DFT results

Q: What does HISS + transition-state theory with a kT/h prefactor give for a regular Hf-O bond near the interface of orthorhombic Hf0.5Zr0.5O2(100) on amorphous Al2O3 (0.0 Å into the amorphous Al2O3 from interface 1, total charge 0, reaction: among the atoms of Hf-O + H2, a step that breaks Hf-O and H-H and forms Zr-H, Al-H and O-H) (remark: one path at one site in one model; a more direct path may be much lower; more than one step, with one saddle converged; not checked against measurements)?
A: The log10(k_forward [s⁻¹]), ZPE included, at 125 °C is -12.9, the log10(k_forward [s⁻¹]), ZPE included, at 400 °C is -2.1, the common logarithm of the zero-point-corrected back-reaction rate in s⁻¹ at 125 °C is -4.1 and the common logarithm of the zero-point-corrected back-reaction rate in s⁻¹ at 400 °C is 3.1.

Task: estimate the r2SCAN+rVV10 + transition-state theory with a kT/h prefactor result for a non-defective Al–Sn bond near the interface of amorphous Al2O3 on the SnO(001) surface (0.7 Å into the SnO from interface 1, total charge 0, reaction: Al-Sn + NH3 → Al-NH2 + H-Sn) (remark: one path at one site in one model; may include a change elsewhere in the stack; not checked against measurements).
Answer: log10(k_forward [s⁻¹]), ZPE included, at 125 °C -20.4, log10(k_forward [s⁻¹]), ZPE included, at 400 °C -6.6, common logarithm of the zero-point-corrected back-reaction rate in s⁻¹ at 125 °C -7.1 and common logarithm of the zero-point-corrected back-reaction rate in s⁻¹ at 400 °C 1.3

Task: estimate the r2SCAN + transition-state theory with a kT/h prefactor result for a C DB with three Si nearest neighbours near the interface of SiO2/4H-SiC, polar faces (0.8 Å into the 4H-SiC from interface 2, the C face, (000-1), of 4H-SiC against SiO2, total charge 0, reaction: C-H + HF → C-F + H2) (remark: one path at one site in one model; an end point may not be fully relaxed; not checked against measurements).
Answer: log10(k_forward [s⁻¹]), ZPE included, at 125 °C -48.3, log10(k_forward [s⁻¹]), ZPE included, at 400 °C -23.0, common logarithm of the zero-point-corrected back-reaction rate in s⁻¹ at 125 °C -24.1 and common logarithm of the zero-point-corrected back-reaction rate in s⁻¹ at 400 °C -8.7

Task: estimate the HSE06 + transition-state theory with a kT/h prefactor result for an O vacancy near the interface of Al2O3 on As-terminated GaAs(001) (5.9 Å into the amorphous Al2O3 from interface 1, the upper As-terminated (001) face of GaAs against Al2O3, total charge +1, reaction: H in the O vacancy → the vacancy + H on a nearby anion) (remark: one path at one site in one model; may include a change elsewhere in the stack; not checked against measurements).
Answer: log10(k_forward [s⁻¹]), ZPE included, at 125 °C -19.6 and log10(k_forward [s⁻¹]), ZPE included, at 400 °C -6.1

Task: estimate the r2SCAN+rVV10 + transition-state theory with a kT/h prefactor result for a Si dangling bond back-bonded to three O atoms near the Si(001)/SiO2 interface, model 4 (3.3 Å into the amorphous SiO2 from interface 1, total charge 0, reaction: Si• + HF → Si-F + H) (remark: one path at one site in one model; the released atom ends up bonded, not free; the reactants have a lower arrangement; not checked against measurements).
Answer: log10(k_forward [s⁻¹]), ZPE included, at 125 °C 6.6 and log10(k_forward [s⁻¹]), ZPE included, at 400 °C 9.4

Q: What does RPBE + transition-state theory with a kT/h prefactor give for a regular Sn-O bond near the interface of amorphous SiO2 on rutile SnO2(101) (0.8 Å into the rutile SnO2 from interface 1, total charge 0, reaction: Sn-O + H2 → Sn-H + H-O) (remark: one path at one site in one model; the bonds that change differ from those named; not checked against measurements)?
A: The log10(k_forward [s⁻¹]), ZPE included, at 125 °C is 7.8, the log10(k_forward [s⁻¹]), ZPE included, at 400 °C is 10.1, the common logarithm of the zero-point-corrected back-reaction rate in s⁻¹ at 125 °C is -5.5 and the common logarithm of the zero-point-corrected back-reaction rate in s⁻¹ at 400 °C is 2.3.

Task: estimate the HISS + transition-state theory with a kT/h prefactor result for a missing O atom near the interface of noncrystalline SiO2 with the β-Ga2O3(-201) surface (6.1 Å into the β-Ga2O3 from interface 1, total charge +2, reaction: H in the O vacancy + H on a nearby anion → the vacancy + H2) (remark: one path at one site in one model; not checked against measurements).
Answer: log10(k_forward [s⁻¹]), ZPE included, at 125 °C -1.1, log10(k_forward [s⁻¹]), ZPE included, at 400 °C 4.8, common logarithm of the zero-point-corrected back-reaction rate in s⁻¹ at 125 °C 6.8 and common logarithm of the zero-point-corrected back-reaction rate in s⁻¹ at 400 °C 9.5

Task: estimate the r2SCAN + transition-state theory with a kT/h prefactor result for an O vacancy near the interface of amorphous Al2O3 on ZnO(11-20) (5.3 Å into the amorphous Al2O3 from interface 1, total charge 0, reaction: the O vacancy + H2 → 2 H on its cations) (remark: one path at one site in one model; not checked against measurements).
Answer: log10(k_forward [s⁻¹]), ZPE included, at 125 °C 5.6, log10(k_forward [s⁻¹]), ZPE included, at 400 °C 8.8, common logarithm of the zero-point-corrected back-reaction rate in s⁻¹ at 125 °C -9.0 and common logarithm of the zero-point-corrected back-reaction rate in s⁻¹ at 400 °C 0.2